{"compound": "Sn2NiPd", "space_group": "P-3m1", "system": "(10-10) face, film 3.5 angstroms in thickness", "method": "PBEsol", "remark": "doubtful", "work function [eV]": 4.4}
{"compound": "Ir3Ni", "space_group": "Pmmm", "system": "(110) surface, 8.7 Å film", "method": "LDA", "work function [eV]": 5.4}
{"compound": "Co7Nb2", "system": "(001)-cut slab, thickness t ≈ 12 Å", "method": "r²SCAN", "remark": "doubtful", "work function [eV]": 4.8}
{"compound": "Ti2CSb", "space_group": "P6_3/mmc", "system": "(10-10) face, film 11.1 angstroms in thickness", "method": "PBEsol", "remark": "doubtful: the cell isn't fully relaxed", "work function [eV]": 3.4}
{"compound": "ZrCrCN", "space_group": "R3m", "system": "(11-20) face, film 6.3 angstroms in thickness", "method": "HSE12s", "remark": "not the ground state; doubtful: this k-mesh is coarse for a metal", "work function [eV]": 3.2}
{"compound": "ZrCr6Ge6", "space_group": "P6/mmm", "system": "(10-11) surface, 11.5 Å film", "method": "MS-PBEl", "work function [eV]": 4.5}
{"compound": "Co4HfAs2", "space_group": "P4_2/mnm", "system": "(100) face, film 3.5 angstroms in thickness", "method": "PBEsol", "work function [eV]": 4.7}
{"compound": "Sc3NiAl5", "space_group": "P-62m", "system": "(10-10) surface, 17.3 Å film", "method": "PBEsol", "work function [eV]": 3.8}
{"compound": "In3Ag7", "space_group": "C2/m", "system": "(110) face, film 8.1 angstroms in thickness", "method": "r²SCAN", "work function [eV]": 4.2}
{"compound": "Rh3Ti", "system": "(111)-cut slab, thickness t ≈ 13 Å", "method": "rVV10", "work function [eV]": 5.0}
{"compound": "Au4NiY5", "space_group": "P4/mmm", "system": "(101) face, film 10.3 angstroms in thickness", "method": "AM05", "work function [eV]": 2.8}
{"compound": "TiHf3P4", "system": "(11-20)-cut slab, thickness t ≈ 7 Å", "method": "vdW-DF3-opt2", "work function [eV]": 4.4}